1. Rb2TiBr4I2 (C2/m, monoclinic): PBEsol (remark: without LO-TO splitting) top zone-centre optical mode 259 cm-1
2. Fe5Pt4Ni (P4/mmm), +0.75% uniaxial strain along [001]: EAM (force field) mean atomic volume 12.5 Å³/atom
3. silicon (Si) (C2/m, monoclinic): r2SCANh calculated lowest direct bandgap 1.321 eV [expt.: Si (Fd-3m): smallest direct gap 3.3 eV (approximate direct optical transition threshold)]
4. barium ruthenate (BaRuO3) (P21/m, monoclinic): HSEsol calculated bandgap 1.48 eV